Calculated properties

Task: estimate the HSE06 on r2SCAN geometries result for an O atom (bonded to 2 In, 1 Ga and 1 Zn; 3.44 Å from the defect) at an O vacancy (charge 0; the missing O was bonded to 2 In and 1 Ga; nearest metals Ga at 1.7 Å, In at 1.9 Å, In at 2.7 Å, In at 3.5 Å and In at 3.6 Å) in amorphous InGaZnO₄ (remark: such values missed their lab check; a learned potential made the glass).
Answer: ¹⁷O quadrupole coupling constant (C_Q) 2.39 MHz